compound; space group; functional; result
Li6MnNi2O6 (lithium manganese nickel oxide); C2/c, no. 15; PBE+U; "lattice constant a 10.93 Å; lattice constant b 10.50 Å; lattice constant c 5.396 Å; β of the conventional cell 117.0 °"
AgCuAu; I4mm; PW91; density of states within about 0.2 eV of the Fermi level 0.295 states/eV per atom